PdFeF6 (R-3, #148) / r²SCAN+U / ΔH_f -2.02 eV atom⁻¹
Ru4Fe2Y3 (P-1, #2) / DFT-r2SCAN / ΔH_f -0.25 eV atom⁻¹